Simulation summary

rhodium thermal ALD on the Rh(111) surface by alternating Rh(acac)(CO)2 and O3 pulses, doses: 10 Pa for 2 s then 100 Pa for 10 s, with 5 s purges, acac: acetylacetonate by a mean-field microkinetic model on RPBE//rev-vdW-DF2 (worse than guessing on published processes) (remark: this model missed its lab check; the model has no sink for the precursor's carbon, so any that stays limits growth) => onset temperature of the ALD window in a scan from 50 to 400 °C 200 °C